Formula; Symmetry; System; Theory; Result
Fe2Co5Ge; Pbam; (100) surface, 4.9 Å film; HSE06; work function 4.11 eV
In₂GaS₄; P2₁/m, monoclinic; -; BEEF-vdW; V/N 23.0 Å^3/atom